Computed values

According to HSE06 hybrid DFT, SiO₂/GaN(1-100) interface with a nearby oxygen vacancy (3.5 Å into the amorphous SiO2 from interface 2, at a site bonded to 2 Si) (remark: one site in one model; shallow levels aren't counted) has a preferred charge state in the p-type limit (Fermi level at the GaN VBM) of 2 e and a q(EF = E_CBM), GaN of 0.00 e.